Q: What does rev-vdW-DF2 give for SnBi2Te4 (R-3m)?
A: The mean atomic volume is 34.0 Å³ per atom.